- CaO4V2 (space group P1): r²SCAN+U shifted to the HSE06 gap 589 nm refractive index for polarization 42° off the c-axis 2.10, refractive index at 589 nm in a direction 46° from the b axis 2.15, n (λ = 589 nm, E at 59° to a) 2.19
- At2Co (space group I-42d): r²SCAN+rVV10 ΔHf -0.03 eV per atom
- GeNbRu2 (space group I4/mmm): DFT (r2SCAN) Drude plasma energy ħΩ_p 4.29 eV, rms electron group velocity at EF 5.05 ×10⁵ m/s, ρλ 13.7 ×10⁻¹⁶ Ω m², minimum plasma frequency 2.49 eV, largest intraband plasma frequency 6.53 eV, product of bulk resistivity and mean free path (ρ0λ) along the optimal axis 5.85 ×10⁻¹⁶ Ω m²
- Au2Mg3RhY3 (space group P-62m): DFT (r2SCAN) mean atoms-in-molecules (AIM) charge on Y 1.64 e, mean atoms-in-molecules (AIM) charge on Mg 1.38 e, mean atoms-in-molecules (AIM) charge on Rh -3.71 e, mean atoms-in-molecules (AIM) charge on Au -2.68 e
- Au2Ca8In (space group C2/m): DFT (r2SCAN) ρλ product along the least favorable axis 37.1 ×10⁻¹⁶ Ω m²
- F12NaRb2Ti3 (space group P2_1/m): r²SCAN+U shortest Ti–F bond length 1.88 Å, shortest Na–F bond length 2.24 Å, shortest Rb–F bond length 2.82 Å
- AgRbSe (space group P-6m2): r²SCAN+rVV10 EFG Vzz (Se) -16.2 ×10²¹ V/m², ηQ(Se) 0.00
- Lu6O12Ru (space group R-3): DFT (r2SCAN) size of the Ru NMR quadrupolar coupling CQ 17.4 MHz, frequency of the uppermost Ru NQR line 5.21 MHz
- Sr2AgZn4In3 (space group P-4m2): DFT (r2SCAN) shortest Zn–In bond length 2.67 Å, shortest Ag–Zn bond length 2.69 Å, shortest Sr–In bond length 3.49 Å
- LaLiSn2 (space group Cmcm): DFT (r2SCAN) interband ε2 averaged over 800–2500 nm 29
- CeO6Ti2 (space group C2/c): DFT (r2SCAN) electron mass 2° off the [10−1] direction 39 m_0
- BaPt3GeSi (space group Cmcm): DFT (r2SCAN) ε2^inter(0.5 eV) 28, ε2^inter(0.75 eV) 21, ε2^inter(1 eV) 18, ε2^inter(1.25 eV) 16, ε2^inter(1.5 eV) 11, ε2^inter(2 eV) 11
- Zr6AlP2 (space group P-62m): DFT (r2SCAN) ρλ product along the least favorable axis 63.9 ×10⁻¹⁶ Ω m²
- Li4Sm3TbTe8 (space group R-3m): r²SCAN+rVV10 me* in the ab plane 0.39 m_0, electron mass parallel to the c-axis 0.49 m_0
- AuBaPRu (space group P4/nmm): DFT (r2SCAN) absorption cross section per unit volume of a small sphere in water from 400 to 700 nm 20 μm²/μm³, absorption cross section per unit volume of a small sphere in water from 700 to 1350 nm 7.1 μm²/μm³
- Cs2Cu2F6Ni (space group C2/m): r²SCAN+U energy offset ΔE to the next same-spin valence band 0.00 eV
- CoMn2Rh (space group Imm2): DFT (r2SCAN) ΔHf -0.23 eV per atom
- RuTi2Zn (space group P4/mmm): DFT (r2SCAN) EFG Vzz (Ti) -0.58 ×10²¹ V/m², ηQ(Ti) 0.00, size of the Ti NMR quadrupolar coupling CQ 3.48 MHz, frequency of the uppermost Ti NQR line 0.745 MHz, EFG Vzz (Ru) 0.86 ×10²¹ V/m², ηQ(Ru) 0.00
- akatoreite (Al2H8Mn9O32Si8): r²SCAN+U net magnetic moment μ 0.08 Bohr magnetons per atom
- C20H14ClNO3 (space group P-1): r²SCAN+rVV10 density-of-states mass of conduction electrons 11 m_0, effective DOS Nc (T = 300 K) 9.8e+20 cm⁻³, energy distance from the lowest conduction band to the next 0.01 eV, effective mass (holes) 10 m_0, m*_DOS,h 11 m_0, effective density of states for holes at room temperature 8.7e+20 cm⁻³
- Al5CuPdSr (space group Imm2): DFT (r2SCAN) R(450 nm) 61 %, R(550 nm) 60 %, R(633 nm) 56 %, R(650 nm) 56 %
- Mo3(PO4)4 (space group P21/c): r²SCAN+U Mo 4d orbital occupancy per atom 3.7, VBM-referenced center of mass of the occupied Mo 4d partial DOS -4.19 eV, P 3p orbital occupancy per atom 1.0, VBM-referenced center of mass of the occupied P 3p partial DOS -6.65 eV, O 2p orbital occupancy per atom 5.0, VBM-referenced center of mass of the occupied O 2p partial DOS -4.41 eV
- CsCu3Se5Tm2 (space group Cmcm): DFT (r2SCAN) shortest Cu–Se bond length 2.36 Å, shortest Tm–Se bond length 2.79 Å, shortest Cs–Se bond length 3.49 Å
- InKSe2 (space group C2/c): r²SCAN+rVV10 ΔHf -1.10 eV per atom
- ZnCo3F8 (space group C222): r²SCAN+U ΔHf -2.34 eV per atom
- C30H22Cl6N6Pd (space group P-1): r²SCAN+rVV10 Pd 4d orbital occupancy per atom 8.6, VBM-referenced center of mass of the occupied Pd 4d partial DOS -1.96 eV, C 2p orbital occupancy per atom 2.7, VBM-referenced center of mass of the occupied C 2p partial DOS -5.15 eV, N 2p orbital occupancy per atom 3.5, VBM-referenced center of mass of the occupied N 2p partial DOS -4.45 eV
- BeCl4Li2 (space group I-42m): DFT (r2SCAN) mean atoms-in-molecules (AIM) charge on Li 0.90 e, mean atoms-in-molecules (AIM) charge on Be 1.72 e, mean atoms-in-molecules (AIM) charge on Cl -0.88 e
- AuCa6Pt2 (space group Immm): DFT (r2SCAN) mean atomic volume 28.8 Å³ per atom
- C11H21NO4 (space group P2_1): r²SCAN+rVV10 ΔHf -0.35 eV per atom
- Al2Rh3Sr (space group P6/mmm): DFT (r2SCAN) Drude plasma energy ħΩ_p 5.20 eV, rms electron group velocity at EF 6.63 ×10⁵ m/s, ρλ 13.4 ×10⁻¹⁶ Ω m², minimum plasma frequency 3.32 eV, largest intraband plasma frequency 7.69 eV, product of bulk resistivity and mean free path (ρ0λ) along the optimal axis 6.86 ×10⁻¹⁶ Ω m²
- BaInY (space group P4/nmm): DFT (r2SCAN) wavelength of the reflectance dip 410 nm, minimum reflectance of the dip 42 %
- Mg3RhIn3 (space group C2/m): DFT (r2SCAN) ε1 at 633 nm -11, ε2 at 633 nm 24